Computed values

crystal & space group & case & theory & remark & electron affinity [eV] & experimental value \\
\hline
Sb$_{3}$GaSe$_{4}$Te$_{2}$ & - & free-standing 2D crystal & DFT (r2SCAN) & doubtful & 4.55 & - \\
rhombohedral Sb$_{2}$Se$_{2}$Te & R-3m, no. 166 & free-standing 2D crystal, 3 ML & PBE+D3(BJ) & - & 4.69 & - \\
trigonal MoSSe & P-3m1, no. 164 & free-standing 2D crystal, 2 ML & DFT (LDA) & - & 4.85 & - \\
2H delafossite CuInO$_{2}$ & - & (11-20) slab, film 5.0 angstroms in thickness & DFT (LDA) & - & 4.74 & - \\
2H-CuGaO2 & P63/mmc & (10-10) surface, 12.7 Å film & DFT-PBEsol & - & 4.15 & - \\
corundum-type In2O3 & R-3c & (0001) surface, 9.6 Å film & HSE06@PBE & - & 4.56 & In2O3 (Ia-3): electron affinity = 4.45 eV \\
Sn2SSe3 & Pc & sheet, 2 layers & rev-vdW-DF2 & doubtful & 5.45 & - \\
rhombohedral ordered Sn$_{0.5}$Ge$_{0.5}$Se$_{0.5}$Te$_{0.5}$ & R3m, no. 160 & (11-20) slab, film 8.4 angstroms in thickness & r2SCAN+rVV10 & - & 4.05 & - \\
AgCu$_{3}$O$_{2}$ & - & (0001)-oriented film, ~12 Å thick, indexed on the ordered crystal's axes, outermost O replaced by S & HSEsol & - & 4.12 & - \\
rhombohedral LiSbTe$_{2}$ & R-3m, no. 166 & (11-20) slab, film 8.5 angstroms in thickness & hybrid DFT (HSE06) & - & 3.91 & - \\
wurtzite BP & - & (10-10) slab, film 11.0 angstroms in thickness & DFT (LDA) & - & 4.72 & - \\
rhombohedral Sn$_{4}$C$_{3}$Ge & R3m, no. 160 & (11-20) slab, film 3.8 angstroms in thickness & DFT-PBE & - & 4.19 & - \\